First-principles data

formula  symmetry  case  theory  remark  result
Al-substituted polar orthorhombic ZrO2 with Al on 6.25% of cation sites and 1.56% of the O sites vacant to compensate it  -  uniform switching through the tetragonal structure, (001) film, ε_biax = +1%, one quasirandom Zr30Al2O63 cell  r2SCAN+rVV10  not checked against measurements; the tetragonal structure is distorted; the reversed state isn't stable  energy barrier to the tetragonal phase 12.7 meV per formula unit
a free-standing (010) film of 6 cation layers cut from monoclinic (P21/c) HfO2  -  with 4 H2O taken up on each face per 26 Å² cell  HSE06 on r2SCAN+rVV10 geometries  not checked against measurements; some molecules are loosely bound and turn easily; sensitive to the arrangement of H; the k-mesh can miss a band edge  average ionization potential of the two surfaces 6.45 eV; mean of the top- and bottom-surface EAs 0.92 eV; theoretical electronic band gap (counting any surface states) 5.53 eV
elemental silicon (Si)  -  substitutional aluminum atom complexed with a substitutional gold atom, charge -1, spin 1/2, about Cs symmetry, nucleus: Si with 3 Si at 2.34 to 2.37 Å and 1 Al at 2.43 Å, 4.49 Å from the atom with the most spin, mean of 2 alike  PBEsol on HSE06 geometries  -  spin density integrated over the atom's Voronoi cell 0.027 electrons
polar orthorhombic HfO2 (space group Pca2_1) with 12.5% of the cations replaced by La and 6.25% by W  -  fully relaxed at zero stress, one Hf26La4W2O64 special quasirandom structure, uniform switching path that exchanges the polar and spacer layers  DFT (PBEsol)  not checked against measurements  E_reversed − E_initial (dopants fixed in place) 12.3 meV per formula unit; Ps = ΔP/2 along the c axis 44.9 μC/cm²
α-cristobalite SiO2(101) with 4.9 NH2 per nm²  -  band of the symmetric N-H stretch of weakly hydrogen-bonded NH2 bonded to Si (the higher in wavenumber of 2 such; 4 modes per cell), 1.6 nm² cell  DFT (PBEsol)  one of several forms of this termination  mean length of the bonds involved in the stretch 1.032 Å
ruthenium metal (Ru)  P63/mmc  unsupported Ø 0.49 nm nanowire with [0001] axial orientation, made, 6 atoms/cell, 300 K, I ∥ wire axis  PBEsol on rescaled r2SCAN geometries  not checked against measurements  ballistic Landauer conductance at μ − EF = -0.2 eV 4.57 G₀; ballistic Landauer conductance at μ − EF = -0.1 eV 4.00 G₀; ballistic Landauer conductance at μ − EF = +0.1 eV 3.99 G₀; ballistic Landauer conductance at μ − EF = +0.2 eV 3.99 G₀
CH4* → CH3* + H* on Si-terminated TiSi(210) (b < c < a)  -  -  rev-vdW-DF2  not checked against measurements  energy change of the surface reaction, each species adsorbed on its own 0.40 eV
gas-phase bond cleavage in LaI2⁻ yielding LaI + I⁻  -  -  ωB97M-V//ωB97X-D3(BJ)  not checked against measurements; a ground state's spin is unsure; spin-contaminated  E_diss at 0 K 2.35 eV
gaseous Sc(OH)3  -  name: trihydroxoscandium  ωB97X-D3(BJ)  -  center-to-ligand Sc-O separation 1.879 Å; O–Sc–O angle 120 degrees
Si in place of C close to the boundary between the SiO2 film and the 4H-SiC(11-20) substrate  -  3.7 Å into the 4H-SiC from interface 2, at a site bonded to 4 Si, Fermi level at the VBM of 4H-SiC, against Si and graphite  hybrid DFT (HSE06)  one site in one model; not checked against measurements  defect formation energy in charge state 0 3.93 eV
amorphous InGaZnO4 of low density (5.53 g/cm³)  -  O atom (bonded to 1 In and 2 Ga; 3.97 Å from the defect) (the higher in shift of 2 such) at interstitial H (charge +1; as a hydroxyl; nearest metals Zn at 2.3 Å, Zn at 2.4 Å, In at 2.5 Å, Ga at 2.7 Å and Ga at 3.4 Å)  DFT (r2SCAN)  not checked against measurements; a learned potential made the glass; without the cell's charged background, about 0.2 eV higher per unit of positive charge; with the core hole its sign may differ  O 1s binding energy shift in the initial-state approximation, relative to the O mean in the pristine film 0.52 eV; initial-state oxygen 1s core-electron binding energy minus that of the same atom without the defect 0.05 eV
Al + Ir system (two neutral atoms in free space)  -  putative electronic ground state  scalar-relativistic r2SCAN  -  highest occupied molecular orbital energy at a separation of 2 Å -4.97 eV